formula	space group	functional	mean distance from the Bi site to its 8 nearest neighbours [Å]
SnBiSe2	P21/m, no. 11	PBEsol	3.149